Simulation summary

Crystal; Symmetry; System; Functional; Remark; Result
amorphous Ta2O5 with 4.7 OH/nm²; -; "HfCl4 adsorbed on a full inhibitor layer of trimethoxy(propyl)silane (bound by Si(nPr)(OMe)3 + H* → SiC5H13O2* + CH4O; 1.6 per nm²), 1.27 nm² periodic slab, gas held at 10 Pa"; transition-state theory on rev-vdW-DF2//r2SCAN+rVV10; "not checked against measurements; one patch of a glass that a learned potential made; the slab has a lower form; with estimated vibrations"; log10 θeq of the intact molecule at 250 °C, neglecting reactions -0.8
In-Ga-Zn oxide (amorphous, 1:4:1 metal atomic ratio); -; "In atom (neighbours O at 2.04, 2.08, 2.15, 2.19 and 2.38 Å; nearest metal Ga at 3.11 Å; 4.35 Å from the defect) at an O vacancy (charge +1; the missing O was bonded to 1 In and 2 Ga; nearest metals Ga at 1.8 Å, Ga at 1.9 Å, In at 2.2 Å, Ga at 3.0 Å and Ga at 3.2 Å)"; HSE06 on r2SCAN geometries; "a learned potential made the glass; this form is never the stable one in HSE06"; "s-orbital spin population in the atom's PAW sphere 0.002 electrons; p spin population ρp inside the atom's PAW sphere 0.000 electrons; d spin density integrated over the atom's PAW sphere 0.000 electrons"
wurtzite AlN; P63mc; Ge on Al's site, charge +1, no free-carrier scattering, averaged over directions; HSE06 (partly with r2SCAN force constants) + T-matrix and Boltzmann transport; "the same calculation in r2SCAN missed its lab check on dopants that give free carriers; the defect's scattering is probably a little low"; "concentration of defects at which the phonon thermal conductivity at 300 K falls by 10% 9.1e+18 per cm³; concentration of defects at which the phonon thermal conductivity at 300 K falls by 50% 1.4e+20 per cm³"
amorphous Ga-Zn oxide (Ga:Zn = 1:1); -; "O atom (bonded to 2 Ga and 1 Zn; 2.96 Å from the defect) (the higher in coupling of 2 such) at an O vacancy holding one H (charge +1; as H on metal; the missing O was bonded to 1 Ga and 3 Zn; nearest metals Zn at 1.7 Å, Zn at 1.8 Å, Zn at 2.6 Å, Ga at 3.2 Å and Ga at 3.2 Å)"; LAK on r2SCAN geometries; "such values missed their lab check; a learned potential made the glass; includes a lasting rearrangement of the glass"; C_Q (e²qQ/h) of ¹⁷O 4.85 MHz
BaPdSb2; Cmcm; r2SCAN-relaxed structure, a < c < b; LAK; without dispersion, so weakly bound layers or chains may lie too far apart; G/A (ballistic) across (111) 0.307 ×10¹⁵ S/m²
TiN (100), bare; -; "reaction MoF6 → MoF5* + F* at a full inhibitor layer of acetylacetone (enol) (bound by Hacac → C5H7O2* + ½ H2; 3.4 per nm²), less one molecule per cell,, 1.78 nm² periodic slab, gas held at 10 Pa"; transition-state theory on rev-vdW-DF2//r2SCAN+rVV10; "not checked against measurements; its electronic state is in doubt; other bonds change too; the product can fall back, so it assumes a further step that takes 1 s; with estimated vibrations"; "log10 of the net rate per site in s⁻¹ at 250 °C, ignoring competing reactions 2.8; log10 of the net rate per site in s⁻¹ at 400 °C, ignoring competing reactions 2.4; log10 of the net rate per site in s⁻¹ at 550 °C, ignoring competing reactions 2.2"
amorphous Al2O3 with 7.2 OH/nm²; -; "reaction Mo(CO)6 → Mo(CO)5* + CO at a full inhibitor layer of butyltrihydroxysilane (bound by Si(nBu)(OH)3 + OH* → SiC4H11O3* + H2O; 3.6 per nm²), less one molecule per cell,, 1.11 nm² periodic slab, gas held at 10 Pa"; transition-state theory on rev-vdW-DF2//r2SCAN+rVV10; "not checked against measurements; one patch of a glass that a learned potential made; the slab has a lower form; with estimated vibrations"; "log10 of the net rate per site in s⁻¹ at 150 °C, ignoring competing reactions -23.2; log10 of the net rate per site in s⁻¹ at 250 °C, ignoring competing reactions -18.7; log10 of the net rate per site in s⁻¹ at 350 °C, ignoring competing reactions -15.7"
gas-phase reaction SiCl4(OH2) → SiCl4 + H2O; -; -; ωB97M(2)//PBE0-D3(BJ); "not checked against measurements; a ligand is only loosely held"; BDE_298 2.8 kJ mol⁻¹
cubic Sc2O3; Ia-3; B on Sc's site, on the 24d site with 6 O neighbours at a mean 2.12 Å; DD-RSH-CAM; "a charge may not be stable; the carriers may be the host's own; the host's gap may be too wide"; "(2+/1+) defect level above the top of the valence band 1.99 eV; (2+/1+) defect level below the bottom of the conduction band 5.28 eV"
SiH3(ad) on a Rh(111) slab preloaded with 1.9 acac ligands per nm²; -; 1.57 nm² cell, acac: acetylacetonate; rev-vdW-DF2; an adsorbed state may be short-lived; "total net Bader charge summed over the adsorbate atoms 0.73 e; ΔWF on adsorption 0.03 eV; ω_max of the adsorbate (harmonic) 2120 1/cm"
indium gallium oxide (amorphous, 2 In per 1 Ga); -; "O atom (bonded to 3 In and 1 Ga; 3.88 Å from the defect) at an O vacancy holding two H (charge 0; as two H on metals; the missing O was bonded to 4 In; nearest metals In at 2.1 Å, In at 2.2 Å, In at 2.6 Å, In at 2.6 Å and In at 3.5 Å)"; r2SCAN meta-GGA; "not checked against measurements; a learned potential made the glass; with the core hole its sign may differ"; "initial-state O 1s binding energy relative to the average for oxygen in the defect-free film 0.89 eV; change in the atom's initial-state O 1s binding energy on introducing the defect 0.33 eV"
random bcc W0.917Re0.083 alloy; -; -; r2SCAN meta-GGA; -; "cell length a 3.163 angstrom; mean d(Re-Re) 2.776 angstrom; average Re-W bond length 2.735 angstrom; mean d(W-W) 2.739 angstrom"
Ga-doped antipolar orthorhombic Pbca Hf0.5Zr0.5O2 with 6.25% Ga on the cation sites and 1.56% charge-compensating O vacancies on the O sites; -; Hf15Zr15Ga2O63 SQS supercell, one configuration, matched to the polar phase's (001) plane at +1% biaxial strain, own lowest-energy orientation; r2SCAN+rVV10; not checked against measurements; "min(apc, bpc, cpc) 4.965 angstrom; intermediate pseudocubic lattice parameter 5.077 angstrom; longest pseudocubic lattice constant 5.296 angstrom"
reaction Rh(CH3C(O)CHC(CH2)O)(CO)2* → Rh(CO)2* + CH3C(O)CHC(CH2)O* on Si-terminated MnP-type RhSi(011) (axes b < a < c); -; -; harmonic transition-state theory on RPBE//rev-vdW-DF2; only an estimate, as no saddle converged; "log10(kf/s⁻¹) at 200 °C 12.3; log10(kf/s⁻¹) at 300 °C 12.3; log10(kf/s⁻¹) at 400 °C 12.4; log10 of the reverse rate constant in s⁻¹ at 300 °C, per site at unit coverages 5.3"
first intermediate in the aqueous cleavage of the Si-O bond of SiF3-OB(OH)3⁻ (a cluster model of borosilicate glass) by water; -; "3 further explicit waters, in pure water, associative path; at this point: adduct"; ωB97M-V/SMD//B3LYP-D4; -; "Wiberg index of the scissile Si–O bond to the leaving group 0.78; IAO partial charge of the central Si 2.02 e; intrinsic atomic orbital (IAO) charge of the departing oxygen -0.91 e"
hexagonal GeO2; -; Ru_Ge; DD-RSH-CAM; -; "closest ruthenium–oxygen distance, charge state +1 1.75 angstrom; displacement of Ru from the lattice site in charge state +1 0.21 angstrom; closest ruthenium–oxygen distance, charge state 0 1.81 angstrom; displacement of Ru from the lattice site in charge state 0 0.22 angstrom; closest ruthenium–oxygen distance, charge state -1 1.91 angstrom; displacement of Ru from the lattice site in charge state -1 0.31 angstrom"
alpha-GaN; -; K_Ga, spin-polarized, total moment 1 μB at charge state +1 and 2 μB at charge state 0; DD-r2SCAN; "the spin is unsure; may be a broken-symmetry spin state; such values missed their lab check"; full width at half maximum of the emission band at 0 K for electron capture at charge +1 0.38 eV
LaPdSn; P-62m; r2SCAN structure; HSE06 hybrid DFT; -; vF (Fermi-surface average) 4.73 ×10⁵ m/s
Ni2Al3; P-3m1; interstitial Ti; RPBE; not checked against measurements; "formation energy relative to the most stable Ti site in the extreme Ni-rich limit, where a native defect has zero formation energy 0.00 eV; formation energy relative to the most stable Ti site in the extreme Al-rich limit, where a native defect has zero formation energy 0.00 eV; formation energy relative to the most stable Ti site, at the midpoint of the chemical potential range 0.00 eV"
InGaZnO4 quenched into the amorphous state at 270 K ps⁻¹; -; "In atom (bonded to 6 O; 2.37 Å from the defect) at an O vacancy (charge +2; the missing O was bonded to 3 In and 1 Zn; nearest metals In at 1.8 Å, Zn at 2.2 Å, In at 2.4 Å, In at 2.6 Å and Zn at 3.3 Å)"; LAK on r2SCAN geometries; "such values missed their lab check, which had only other elements; a learned potential made the glass; includes a lasting rearrangement of the glass"; quadrupole coupling constant C_Q of ¹¹⁵In 305 MHz
dried amorphous SiO2, with strained, exposed Si and 1.4 free OH per nm²; -; reacted 3-hexyne (inserted into a surface Si-O bond), coverage 0.69 per nm²; r2SCAN on r2SCAN+rVV10 geometries; "one small patch, and a learned potential made the glass; the surface is metastable, as it has a lower form; other products may be lower"; vacuum level with the adsorbate relative to that of the adsorbate-free surface -0.51 eV
a Mo vacancy near the interface of h-BN on monolayer MoS2; -; 3.1 Å into the monolayer MoS2 from interface 2, at a site bonded to 6 S; HSE06+D3(BJ); "one site in one model; one charge is only metastable; the carrier is trapped on other atoms nearby; not converged with the cell's size; a broken-symmetry spin state; this method missed its lab check"; "vertical level above valence band of monolayer MoS2 (charge +2 to +1) -0.24 eV; reorganization energy in the final charge state, q = +2 → +1 0.08 eV; vertical level above valence band of monolayer MoS2 (charge +1 to +2) -0.45 eV; reorganization energy in the final charge state, q = +1 → +2 0.13 eV; 1D configuration coordinate offset ΔQ, charge states +2/+1 9.3 amu^½ Å"
PtAl2; Fm-3m; (211)-oriented surface; optB88-vdW//rev-vdW-DF2; "not checked against measurements; the surface reconstructs far from this termination"; electron work function 4.48 eV
pyrrole adsorbed on bare cubic TaN(100), distorted; -; molecular adsorbate, areal density 0.65 nm⁻²; vdW-DF2; "the same calculation in r2SCAN+rVV10 missed its lab check; the thin slab distorts; the surface is metastable, as it has a lower form"; Ead (negative values indicate attraction to the surface) -1.22 eV